{"formula": "Rh(acac)(cod)/HCOOH thermal ALD process for Rh on Rh(100)", "case": "doses: 10 Pa for 2 s then 100 Pa for 10 s, with 5 s purges, acac: acetylacetonate, cod: 1,5-cyclooctadiene", "xc": "a mean-field microkinetic model on optB88-vdW//rev-vdW-DF2 (worse than guessing on published processes)", "remark": "this model missed its lab check; the model has no sink for the precursor's carbon, so any that stays limits growth; no growth of Rh, with solid C favoured; that may be false, as this functional puts deposition too far uphill; the cycles swing, perhaps falsely, and their mean is taken", "net Rh growth per cycle (300 °C) [atoms/nm²]": 0.051}
{"formula": "amorphous phase of In-Ga-Zn-O with 10:1:1 cation stoichiometry", "case": "O atom (bonded to 4 In; 3.42 Å from the defect) at an O vacancy (charge +2; the missing O was bonded to 2 In and 1 Zn; nearest metals Zn at 2.2 Å, In at 2.3 Å, In at 2.9 Å, Ga at 3.0 Å and In at 3.6 Å)", "xc": "DFT (r2SCAN)", "remark": "such values missed their lab check; a learned potential made the glass", "quadrupole coupling C_Q of ¹⁷O [MHz]": -3.92, "field-gradient asymmetry η": 0.35}
{"formula": "a 3-atom Zn cluster on Si(111), with one CH3 on each top Si atom", "case": "unreacted with the surface", "xc": "rev-vdW-DF2", "remark": "the same calculation in r2SCAN+rVV10 missed its lab check; may include a change of the surface itself", "energy of the heaped or upright form less the flat-lying form [eV]": 0.11}
{"formula": "SiBr₄ adsorbed on the clean m-ZrO₂(-111) surface", "case": "coverage 0.75 × 10¹⁴ cm⁻², molecular state", "xc": "r2SCAN+rVV10", "remark": "at best metastable, as a reacted form is lower in r2SCAN+rVV10", "net Bader charge on the adsorbate [e]": 0.04, "vacuum level shift on adsorption [eV]": -0.39}
{"formula": "product-side complex on the gas-phase ligand-exchange pathway from VCl₄ + Zn(C₂H₅)₂ to V(C₂H₅)Cl₃ + Zn(C₂H₅)Cl", "case": "2S+1 = 2", "xc": "r2SCAN-D4//ωB97X-D3(BJ)", "remark": "not checked against measurements", "enthalpy at 298 K relative to the separated reactants [kJ/mol]": -88.0}
{"formula": "pristine GaAs(110)", "case": "surface As atom (bonded to 3 Ga, and to Si of the adsorbate; 0.4 Å below the adsorbate-free surface's top heavy atom) beside reacted Si2Cl6 (split into Cl5Si2 (on As) and Cl (on Ga)), adsorbate coverage of 0.74 per nm²", "xc": "r2SCAN on r2SCAN+rVV10 geometries", "remark": "other products may be lower", "Bader charge of As (ground state) [e]": -0.84, "Bader charge of As (with the core hole, counting its charge) [e]": -0.94}
{"formula": "a-Ga-Zn-O (cation ratio Ga:Zn = 1:1)", "case": "Zn atom (neighbours O at 1.93, 1.98, 2.05 and 2.12 Å; nearest metal Zn at 2.60 Å; 4.77 Å from the defect) at an O vacancy holding one H (charge 0; as H on metal; the missing O was bonded to 1 Ga and 2 Zn; nearest metals Ga at 1.7 Å, Zn at 2.0 Å, Zn at 2.1 Å, Ga at 2.9 Å and Zn at 3.3 Å)", "xc": "HSE06 on r2SCAN geometries", "remark": "a learned potential made the glass; it may ionize in a larger cell; this form is never the stable one in HSE06", "net s spin on the atom (in its PAW sphere) [electrons]": 0.004, "net p spin on the atom (in its PAW sphere) [electrons]": 0.002, "net d spin on the atom (in its PAW sphere) [electrons]": 0.000}
{"formula": "amorphous In-Ga-Zn oxide (In:Ga:Zn = 2:1:1)", "case": "Ga atom (with a share of the trapped electrons; neighbours O at 1.88, 2.01, 2.02 and 2.04 Å; nearest metal Ga at 2.64 Å; 1.94 Å from the defect) at an O vacancy with one H 2.1 Å away (charge -1; as H on metal; the missing O was bonded to 2 Ga and 1 Zn; the metals nearest to the vacant site are Ga at 1.6 Å, Zn at 1.9 Å, Ga at 1.9 Å, Ga at 2.7 Å and Zn at 3.4 Å)", "xc": "DFT (r2SCAN)", "remark": "a learned potential made the glass; it may ionize in a larger cell; metals trap two of the electrons, and in HSE06 such forms are almost never as stable as charge +1", "gain of s electrons in the atom's sphere (relative to the same atom without the defect)": 0.06}
{"formula": "amorphous Al₂O₃ surface at a coverage of 7.2 OH per nm²", "case": "surface O atom (bonded to H and 2 Al; donating an H bond to O; 2.5 Å below the adsorbate-free surface's top heavy atom) beside intact adsorbed Hf(OEt)4, adsorbate coverage of 0.45 per nm²", "xc": "r2SCAN ΔSCF on r2SCAN+rVV10 geometries", "remark": "its lab check passed, but had no case like this; one small patch, and a learned potential made the glass; the surface is metastable, as it has a lower form; a bond of the surface opens", "core-level O 1s binding energy (from the vacuum level of the adsorbate-free surface, calibrated to one measured line) [eV]": 537.92, "core-level O 1s binding-energy shift (relative to the substrate's own line) [eV]": 1.89, "initial-state part of the O 1s shift (relative to the substrate's own line) [eV]": 1.37, "final-state (screening) part of the O 1s shift (relative to the substrate's own line) [eV]": 0.52}
{"formula": "SiO₂ (amorphous, 4.1 surface F per nm²)", "case": "surface Si atom (bonded to 4 O, and to N of the adsorbate; 1.2 Å below the adsorbate-free surface's top heavy atom) beside intact adsorbed Hf(NEt2)4, adsorbate coverage of 0.69 per nm²", "xc": "PBEsol ΔSCF on r2SCAN+rVV10 geometries", "remark": "its lab check passed, but had no case like this; one small patch, and a learned potential made the glass; the surface is metastable, as it has a lower form", "core-level Si 2p3/2 binding energy (from the vacuum level of the adsorbate-free surface, calibrated to one measured line) [eV]": 108.76, "core-level Si 2p3/2 binding-energy shift (relative to the substrate's own line) [eV]": -0.49}
{"formula": "amorphous In-Ga oxide (In:Ga = 1:2)", "case": "O atom (bonded to 1 In and 3 Ga at 1.88 to 2.33 Å), defect-free, quenched sample 3", "xc": "r2SCAN with semicore states", "remark": "such values missed their lab check; a learned potential made the glass", "quadrupole coupling C_Q of ¹⁷O [MHz]": 1.97}
{"formula": "gas-phase dissociation Si(OMe)3(dmae)⁺ → Si(OMe)2(dmae)⁺ + OCH3", "case": "dmae: 2-dimethylaminoethoxo", "xc": "ωB97M-V//ωB97X-D3(BJ)", "remark": "not checked against measurements", "dissociation energy at 0 K [eV]": 1.64}